Calculated properties

reaction Me-amd* → CH3CNCH3* + CH3N* on Si-terminated IrSi(011) (axes b < a < c), Me-amd: N,N'-dimethylacetamidinate | harmonic transition-state theory on rev-vdW-DF2 (remark: this method missed its lab check on barriers) | log10 k_fwd (s⁻¹) at 200 °C 3.7 | log10 k_fwd (s⁻¹) at 300 °C 5.3 | log10 k_fwd (s⁻¹) at 400 °C 6.4 | log10 of the reverse reaction rate per site in s⁻¹ at unit coverages and 300 °C 9.1
CH3C(CH3)NH(a) → CH3C(CH3)N(a) + H(a) on the Mo(111) facet | harmonic transition-state theory on optB88-vdW//rev-vdW-DF2 (remark: the same calculation in rev-vdW-DF2 missed its lab check on barriers) | log10 k_fwd (s⁻¹) at 200 °C 3.9 | log10 k_fwd (s⁻¹) at 300 °C 5.6 | log10 k_fwd (s⁻¹) at 400 °C 6.8 | log10 of the reverse reaction rate per site in s⁻¹ at unit coverages and 300 °C 0.5 | log10 of the reactive sticking probability at 300 °C 0.0
surface step CH3C(CH2)C(CH3)CHO* + O* → CH3C(CH)C(CH3)CHO* + OH* on the (10-15) face of ruthenium | harmonic transition-state theory on optB88-vdW//rev-vdW-DF2 (remark: the same calculation in rev-vdW-DF2 missed its lab check on barriers) | log10(k_f/s⁻¹) at 200 °C, per site at unit coverages -6.9 | log10(k_f/s⁻¹) at 300 °C, per site at unit coverages -3.4 | log10(k_f/s⁻¹) at 400 °C, per site at unit coverages -0.9 | log10 of the reverse reaction rate per site in s⁻¹ at unit coverages and 300 °C 3.1
formation of AlF2* and N(CH3)2* from Al(N(CH3)2)F2* on the Al-terminated γ-TiAl(110) slab | harmonic transition-state theory on r²SCAN+rVV10//rev-vdW-DF2 (remark: the same calculation in rev-vdW-DF2 missed its lab check on barriers; the slab's lower magnetic state isn't used) | log10 k_fwd (s⁻¹) at 200 °C 2.0 | log10 k_fwd (s⁻¹) at 300 °C 4.0 | log10 k_fwd (s⁻¹) at 400 °C 5.4 | log10 of the reverse reaction rate per site in s⁻¹ at unit coverages and 300 °C 8.6 | log10 of the reactive sticking probability at 300 °C 0.0
reaction cyclo[CH2CHCHCHCHCH]* → C6H6* + H* on Si-terminated C49-TiSi2(021) (axes a < c < b) | harmonic transition-state theory on RPBE//rev-vdW-DF2 (remark: the surface itself rearranges) | log10 k_fwd (s⁻¹) at 200 °C 12.5 | log10 k_fwd (s⁻¹) at 300 °C 12.9 | log10 k_fwd (s⁻¹) at 400 °C 13.1
surface reaction Al(N(CH3)2)2F(ads) → Al(N(CH3)2)F(ads) + N(CH3)2(ads) on IrAl(110) with mixed Al/Ir termination | harmonic transition-state theory on optB88-vdW//rev-vdW-DF2 (remark: the same calculation in rev-vdW-DF2 missed its lab check on barriers) | log10 k_fwd (s⁻¹) at 200 °C 4.3 | log10 k_fwd (s⁻¹) at 300 °C 5.9 | log10 k_fwd (s⁻¹) at 400 °C 7.0 | log10 of the reverse reaction rate per site in s⁻¹ at unit coverages and 300 °C 7.9 | log10 of the reactive sticking probability at 300 °C 0.0
reaction Rh(C2H4)2(Cp)* → Rh(C2H4)(Cp)* + C2H4* on Rh(111) precovered with 5.7 NH per nm², slab cell with a surface area of 1.57 nm² | harmonic transition-state theory on r²SCAN+rVV10//rev-vdW-DF2 (remark: the same calculation in rev-vdW-DF2 missed its lab check on clean surfaces' barriers; the slab's lower magnetic state isn't used; may be too fast, as any rise to the separated fragments isn't counted) | log10 k_fwd (s⁻¹) at 200 °C -2.5 | log10 k_fwd (s⁻¹) at 300 °C 0.5 | log10 k_fwd (s⁻¹) at 400 °C 2.7 | log10 γ (reaction probability per gas-phase collision with the surface, no blocking by the layer, 300 °C) -8.3
the reaction CH3CO* → CH3C* + O* on Ru/Si-terminated CsCl-type RuSi(110) | harmonic transition-state theory on optB88-vdW//rev-vdW-DF2 (remark: the same calculation in rev-vdW-DF2 missed its lab check on barriers) | log10 k_fwd (s⁻¹) at 200 °C 0.6 | log10 k_fwd (s⁻¹) at 300 °C 2.5 | log10 k_fwd (s⁻¹) at 400 °C 3.9 | log10 of the reverse reaction rate per site in s⁻¹ at unit coverages and 300 °C 1.1
Mo(NH3)I* dissociation to Mo(NH3)* and I* on the Mo/N termination of β-Mo2N(001) | harmonic transition-state theory on optB88-vdW//rev-vdW-DF2 (remark: the same calculation in rev-vdW-DF2 missed its lab check on barriers) | log10 k_fwd (s⁻¹) at 200 °C 12.1 | log10 k_fwd (s⁻¹) at 300 °C 12.1 | log10 k_fwd (s⁻¹) at 400 °C 12.1 | log10 of the reverse reaction rate per site in s⁻¹ at unit coverages and 300 °C 9.9
dissociation of CNH* into CN* and H* on Si-terminated hexagonal MoSi2(10-11) | harmonic transition-state theory on optB88-vdW//rev-vdW-DF2 (remark: the same calculation in rev-vdW-DF2 missed its lab check on barriers) | log10 k_fwd (s⁻¹) at 200 °C 2.2 | log10 k_fwd (s⁻¹) at 300 °C 4.1 | log10 k_fwd (s⁻¹) at 400 °C 5.5
reaction Ta(N(CH3)2)2(NH2)* → Ta(N(CH3)2)2* + NH2* on N-terminated ε-TaN(10-11) | harmonic transition-state theory on rev-vdW-DF2 (remark: this method missed its lab check on barriers) | log10 k_fwd (s⁻¹) at 200 °C 5.4 | log10 k_fwd (s⁻¹) at 300 °C 6.7 | log10 k_fwd (s⁻¹) at 400 °C 7.7 | log10 of the reverse reaction rate per site in s⁻¹ at unit coverages and 300 °C 2.1
elementary step CHC* + * → CH* + C* on Cu(111) | harmonic transition-state theory on r²SCAN+rVV10//rev-vdW-DF2 (remark: the same calculation in rev-vdW-DF2 missed its lab check on barriers; the saddle has no imaginary mode on a rigid slab) | log10 k_fwd (s⁻¹) at 200 °C -17.5 | log10 k_fwd (s⁻¹) at 300 °C -12.2 | log10 k_fwd (s⁻¹) at 400 °C -8.5 | log10 of the reverse reaction rate per site in s⁻¹ at unit coverages and 300 °C 9.7
surface step Al(Me-amd)I2* → AlI2* + Me-amd* on the Al/Sc-terminated Al3Sc(111) surface, Me-amd: N,N'-dimethylacetamidinate | harmonic transition-state theory on r²SCAN+rVV10//rev-vdW-DF2 (remark: the same calculation in rev-vdW-DF2 missed its lab check on barriers; an adsorbate has partly split; DFT didn't follow the whole path) | log10 k_fwd (s⁻¹) at 200 °C 1.9 | log10 k_fwd (s⁻¹) at 300 °C 3.5 | log10 k_fwd (s⁻¹) at 400 °C 4.7
the reaction SiClN(C(CH3)(NCH3))(CH3)* → Me-amd* + SiCl* on Ni/Si-terminated NiSi(111), Me-amd: N,N'-dimethylacetamidinate | harmonic transition-state theory on rev-vdW-DF2 (remark: this method missed its lab check on barriers; no saddle, as the path falls straight to the products) | log10 k_fwd (s⁻¹) at 200 °C 13.0 | log10 k_fwd (s⁻¹) at 300 °C 13.1 | log10 k_fwd (s⁻¹) at 400 °C 13.1 | log10 of the reverse reaction rate per site in s⁻¹ at unit coverages and 300 °C 5.4
Ir–O bond cleavage in adsorbed IrO on Ir(111), leaving Ir* and O* | harmonic transition-state theory on rev-vdW-DF2 (remark: this method missed its lab check on barriers; a much lower path may exist) | log10 k_fwd (s⁻¹) at 200 °C -5.9 | log10 k_fwd (s⁻¹) at 300 °C -2.7 | log10 k_fwd (s⁻¹) at 400 °C -0.4 | log10 of the reverse reaction rate per site in s⁻¹ at unit coverages and 300 °C 6.7
dissociation of adsorbed SiHBr2 into SiHBr* and Br* on Si-terminated NbSi2(10-12) | harmonic transition-state theory on optB88-vdW//rev-vdW-DF2 (remark: the same calculation in rev-vdW-DF2 missed its lab check on barriers; no saddle, as the path falls straight to the products) | log10 k_fwd (s⁻¹) at 200 °C 12.3 | log10 k_fwd (s⁻¹) at 300 °C 12.3 | log10 k_fwd (s⁻¹) at 400 °C 12.4 | log10 of the reverse reaction rate per site in s⁻¹ at unit coverages and 300 °C 6.0